Computed values

Calculations on an As substitutional on Te (As_Te) (site 3 of 6) in orthorhombic magnesium cadmium zinc telluride MgCd₂Zn₃Te₆ (Pmm2, no. 25) (1 in 12) with hybrid DFT (HSE06) (remark: doubtful) yield a M_tot per cell of 0.000 Bohr magnetons and a highest spin moment of any atom of 0.000 Bohr magnetons.

Calculations on a neutral vacant K site (Va_K) in monoclinic rubidium potassium silver phosphide RbKAgP (P2₁/m, no. 11) (32-atom cell) with DFT (r2SCAN) yield a M_tot per cell of 1 Bohr magnetons and a highest spin moment of any atom of 0.110 Bohr magnetons.

Calculations on the neutral Li interstitial (Liᵢ) in rhombohedral magnesium ruthenium iron oxide Mg₂RuFeO₆ (R3, no. 146) (40-atom cell) with DFT (r2SCAN) (remark: doubtful: the cells may be in different spin or electronic states, so their differences needn't come from the stated change) yield a M_tot per cell of 13 Bohr magnetons.

Calculations on an As substitutional on S (As_S) in orthorhombic rubidium nickel sulfide Rb₂NiS₂ (Immm, no. 71) (6.25% As) with DFT (r2SCAN) yield a M_tot per cell of 1 Bohr magnetons and a highest spin moment of any atom of 0.322 Bohr magnetons.

With DFT (r2SCAN), we obtain for a Sb substitutional on Si (Sb_Si) (site 2 of 2) in hexagonal HfSiC₂ (P6₃mc, no. 186) (1 in 12) a M_tot per cell of 1 Bohr magnetons and a highest spin moment of any atom of 0.097 Bohr magnetons.

With vdW-DF2, we obtain for a neutral N vacancy (site 8 of 8) in In6GaAlN8 (Pm) (32-atom cell) (remark: doubtful) a M_tot per cell of 0.006 Bohr magnetons and a highest spin moment of any atom of 0.001 Bohr magnetons.

With LAK, we obtain for a neutral vacant N site (Va_N) (site 6 of 8) in trigonal ordered Ge₁.₅Si₁.₅N₄ (P3, no. 143) (28-atom cell) a M_tot per cell of 1 Bohr magnetons and a highest spin moment of any atom of 0.119 Bohr magnetons.

With vdW-DF2, we obtain for a neutral vacant As site (Va_As) (site 3 of 5) in rhombohedral Al₇As₅Sb₂ (R3m, no. 160) (42-atom cell) (remark: doubtful: the moment doesn't fit the electron count, so bands are partly filled on this k-mesh) a M_tot per cell of 0.833 Bohr magnetons and a highest spin moment of any atom of 0.054 Bohr magnetons.

With DFT (r2SCAN), we obtain for an Ag substitutional on Ti (Ag_Ti) in geikielite (MgTiO₃) (1 in 8) a M_tot per cell of 1 Bohr magnetons and a highest spin moment of any atom of 0.367 Bohr magnetons.

With DFT (r2SCAN), we obtain for a neutral vacant S site (Va_S) (site 5 of 6) in rhombohedral ordered Cd₀.₆₂₅Zn₀.₃₇₅S₀.₇₅Te₀.₂₅ (R3m, no. 160) (48-atom cell) a M_tot per cell of 0.000 Bohr magnetons and a highest spin moment of any atom of 0.000 Bohr magnetons.

Calculations on a neutral H interstitial in MoSTe (P3m1) (36-atom cell) with DFT-LDA (remark: doubtful) yield a M_tot per cell of 0.000 Bohr magnetons and a highest spin moment of any atom of 0.000 Bohr magnetons.

Calculations on a Pd substitutional on Sn (Pd_Sn) in stannite Ag₂ZnSnS₄ (1 in 4) with hybrid DFT (HSE06) (remark: doubtful) yield a M_tot per cell of 0.000 Bohr magnetons and a highest spin moment of any atom of 0.000 Bohr magnetons.